[DFT-r2SCAN] MoSi2-type Au2Al, +3% biaxial strain in the (110) plane (remark: doubtful): energy relative to the unstrained structure = 12.96 meV per atom
[DFT-r2SCAN] Ba2MgInZn2Ga4 (C222), -0.5% biaxial strain in the (001) plane: energy relative to the unstrained structure = 0.379 meV per atom, average in-plane normal stress (+ tensile, − compressive) = -0.519 GPa
[MS-B86bl] brownmillerite Ba2In2O5, +2% biaxial strain in the (001) plane, other dimensions held: energy relative to the unstrained structure = 8.156 meV per atom, average in-plane normal stress (+ tensile, − compressive) = 3.985 GPa
[TM] TaNbSi2C4 (P3m1, No. 156), -4.5% biaxial strain in the (10-10) plane, other dimensions held: energy relative to the unstrained structure = 85.87 meV per atom, average in-plane normal stress (+ tensile, − compressive) = -27.49 GPa
[PET-OMat-S (machine-learned potential)] TiVMo2O6 (R3), +3.6% biaxial strain in the (0001) plane: energy relative to the unstrained structure = 22.68 meV per atom, average in-plane normal stress (+ tensile, − compressive) = 8.425 GPa
[DFT-PBEsol] Be2Zn2TeSe3 (Pm, No. 6), +2% biaxial strain in the (100) plane: energy relative to the unstrained structure = 7.200 meV per atom, average in-plane normal stress (+ tensile, − compressive) = 2.690 GPa
[DFT-r2SCAN] MgCd2Se3 (Cmc21, No. 36), +1% biaxial strain in the (001) plane: energy relative to the unstrained structure = 1.435 meV per atom, average in-plane normal stress (+ tensile, − compressive) = 0.813 GPa
[DFT (LDA)] PbF4 (I4/mmm, No. 139), +1% biaxial strain in the (001) plane: energy relative to the unstrained structure = 2.117 meV per atom, average in-plane normal stress (+ tensile, − compressive) = 2.509 GPa
[PET-OMat-S (machine-learned potential)] ScSnIO6 (P312, No. 149), -1.2% biaxial strain in the (0001) plane: energy relative to the unstrained structure = 3.030 meV per atom, average in-plane normal stress (+ tensile, − compressive) = -2.769 GPa
[r²SCAN+D4] CdHg2Zn2Se5 (R3m, No. 160), +3.6% biaxial strain in the (0001) plane: energy relative to the unstrained structure = 18.49 meV per atom, average in-plane normal stress (+ tensile, − compressive) = 3.045 GPa
[PET-OMAD-S (machine-learned potential)] In4GaAs3Sb2 (R3m, No. 160), +0.5% biaxial strain in the (11-20) plane: energy relative to the unstrained structure = 0.432 meV per atom, average in-plane normal stress (+ tensile, − compressive) = 0.457 GPa
[r²SCAN+rVV10] RbInO2 (R-3m, No. 166), -1.5% uniaxial strain along [0001]: energy relative to the unstrained structure = 1.925 meV per atom, σ_uniaxial (tensile > 0) = -2.476 GPa
[DFT-PBEsol] CdHgSeTe (Pm), +0.8% uniaxial strain along [001]: energy relative to the unstrained structure = 0.227 meV per atom, σ_uniaxial (tensile > 0) = 0.310 GPa
[DFT-r2SCAN] BaSrAl2Ga2O8 (P-3, No. 147), -0.5% biaxial strain in the (0001) plane: energy relative to the unstrained structure = 0.514 meV per atom, average in-plane normal stress (+ tensile, − compressive) = -1.186 GPa
[DFT-PBEsol] NaLi2AgI4 (I-42m, No. 121), -4.5% uniaxial strain along [110], other dimensions held: energy relative to the unstrained structure = 4.881 meV per atom, σ_uniaxial (tensile > 0) = -1.012 GPa
[PET-OMAD-S (machine-learned potential)] BeZn3Te4 (R3m, No. 160), +2.25% shear strain between [1-100] and [0001]: energy relative to the unstrained structure = 0.951 meV per atom, σ_shear = 0.514 GPa
[LDA+SOC] ZnTe, +1% uniaxial strain along [111]: energy relative to the unstrained structure = 0.724 meV per atom, σ_uniaxial (tensile > 0) = 0.861 GPa
[DFT-PBEsol] Mg2CdZnTe4 (P-4m2), +3% biaxial strain in the (110) plane, other dimensions held: energy relative to the unstrained structure = 14.35 meV per atom, average in-plane normal stress (+ tensile, − compressive) = 2.311 GPa
[PBEsol+D3(BJ)] CNH6F (R3m, No. 160), +1% biaxial strain in the (0001) plane: energy relative to the unstrained structure = 0.242 meV per atom, average in-plane normal stress (+ tensile, − compressive) = 0.497 GPa
[PET-MAD-S 1.6 (machine-learned potential)] RhSn2 (Fm-3m, No. 225), -2% biaxial strain in the (001) plane: energy relative to the unstrained structure = 7.242 meV per atom, average in-plane normal stress (+ tensile, − compressive) = -2.752 GPa
[BLYP] AlBN2 (P3m1), +6.75% shear strain between [11-20] and [1-100]: energy relative to the unstrained structure = 6.503 meV per atom, σ_shear = -8.959 GPa
[rev-vdW-DF2] α-HgS, +1.5% uniaxial strain along [0001]: energy relative to the unstrained structure = 0.595 meV per atom, σ_uniaxial (tensile > 0) = 0.557 GPa
[DFT-PBEsol] InGaZnO4 (R3m, No. 160), +2% biaxial strain in the (0001) plane: energy relative to the unstrained structure = 6.994 meV per atom, average in-plane normal stress (+ tensile, − compressive) = 4.795 GPa
[GFN1-xTB (tight binding)] Ti (P6/mmm, No. 191), +0.75% uniaxial strain along [0001]: energy relative to the unstrained structure = 1.075 meV per atom, σ_uniaxial (tensile > 0) = 1.512 GPa
[DFT-r2SCAN] CaHgI2 (R-3m), +3% biaxial strain in the (11-20) plane: energy relative to the unstrained structure = 3.768 meV per atom, average in-plane normal stress (+ tensile, − compressive) = 0.437 GPa
[r²SCAN+D3(BJ)] YAlO3 perovskite, +1.2% uniaxial strain along [100]: energy relative to the unstrained structure = 1.116 meV per atom, σ_uniaxial (tensile > 0) = 2.945 GPa
[DFT-PBEsol] InScAl3N5 (R3m, No. 160), -1.2% uniaxial strain along [0001]: energy relative to the unstrained structure = 1.720 meV per atom, σ_uniaxial (tensile > 0) = -3.755 GPa
[DFT-r2SCAN] B1 ZnO, +0.75% uniaxial strain along [001]: energy relative to the unstrained structure = 0.235 meV per atom, σ_uniaxial (tensile > 0) = 0.983 GPa
[DFT-PBEsol] GaAlN2 (R3m), -1% biaxial strain in the (0001) plane: energy relative to the unstrained structure = 3.359 meV per atom, average in-plane normal stress (+ tensile, − compressive) = -4.851 GPa
[DFT-r2SCAN] moganite (SiO2), +1.5% biaxial strain in the (100) plane: energy relative to the unstrained structure = 1.009 meV per atom, average in-plane normal stress (+ tensile, − compressive) = 0.829 GPa
[DFT-PBEsol] In7P2As2Sb3 (R3m, No. 160), -1.2% uniaxial strain along [0001]: energy relative to the unstrained structure = 1.080 meV per atom, σ_uniaxial (tensile > 0) = -0.961 GPa
[GAM] InGaBP3 (P63mc, No. 186), -3% biaxial strain in the (0001) plane: energy relative to the unstrained structure = 21.19 meV per atom, average in-plane normal stress (+ tensile, − compressive) = -6.086 GPa